First-principles data

We ran PET-OMat-S (machine-learned potential) on ScSi2 [Cmcm] and found that its formation energy is -0.52 eV/atom.
We ran r2SCAN on AgHf4N2Zn [P-6m2] and found that its formation energy is -0.98 eV/atom.
When Al3In3NP5 [P3m1] is calculated with LDA, the formation energy is -0.35 eV/atom.
We ran r2SCAN on Li2BaSrSb2 [P-4m2] and found that its formation energy is -0.96 eV/atom.
When LaZrCu2Sb2 [P-3m1] is calculated with r2SCAN, the formation energy is -0.68 eV/atom.
We ran r²SCAN+SOC on As2La3P [Immm] and found that its formation energy is -1.84 eV/atom.
When CuMg2Sc2 [I4/mmm] is calculated with HSE06, the formation energy is -0.15 eV/atom.
We ran PBEsol+D3 on AgAsHgO4 [I-4] (remark: doubtful: it includes the strain energy of another functional's geometry) and found that its formation energy is -0.68 eV/atom.
When As4BGaSb2 [P3m1] is calculated with PET-OMAD-S (machine-learned potential), the formation energy is 0.23 eV/atom.
We ran BEEF-vdW on AgMg3Pt2 [P4/mmm] and found that its formation energy is -0.64 eV/atom.
When B6GaTi2 [R-3m] is calculated with WC, the formation energy is -0.52 eV/atom.
We ran LDA on CuGaHg2Se4 [I-4] and found that its formation energy is -0.32 eV/atom.
We ran r²SCAN+D3(BJ)-ATM+SOC on ordered In0.5Al0.25Ga0.25S0.25Se0.75 [Cm] and found that its formation energy is -0.75 eV/atom.
We ran r2SCAN on Sc4C3 [I-43d] and found that its formation energy is -0.71 eV/atom.
When InNi2Ga [P4/mmm] is calculated with PBEsol, the formation energy is -0.28 eV/atom.
We ran HSE06 on IrPdSc2 [P4/mmm] and found that its formation energy is -1.15 eV/atom.
We ran PBEsol on TaZn3Zr4 [P4/mmm] and found that its formation energy is -0.19 eV/atom.
When BiSbTe3 [Cm] is calculated with rVV10, the formation energy is -0.15 eV/atom.
When Sc3AuIn2Al3 [P-62m] is calculated with PET-OMAD-S (machine-learned potential), the formation energy is -0.54 eV/atom.
When Ca4YScTe6 [C2/m] is calculated with MACE-MPA-0 (machine-learned potential), the formation energy is -1.50 eV/atom.
When AgMgSn2Sr [I-4m2] is calculated with PBEsol+D3(BJ), the formation energy is -0.50 eV/atom.
We ran rVV10 on BrTeY [Pmmn] and found that its formation energy is -1.74 eV/atom.
We ran LAK on Hf3ZrC2S2 [P3m1] (remark: doubtful: it includes the strain energy of another functional's geometry) and found that its formation energy is -1.45 eV/atom.
We ran r²SCAN+rVV10+SOC on Nb10PbSn [C2/m] and found that its formation energy is -0.07 eV/atom.